{"compound": "wurtzite GaN", "space_group": "P6_3mc, #186", "system": "aluminum–nitrogen complex (Al(Ga)–N(i)), charge +2, C1 symmetry, atom: the defect's N, with 1 N and 1 Al as neighbours", "method": "r²SCAN", "bond angle N-N-Al [degrees]": 143}